Calculated properties

formula	space group	theory	volume [Å^3/atom]
Fe4CoAl2	R-3m	r2SCAN	11.9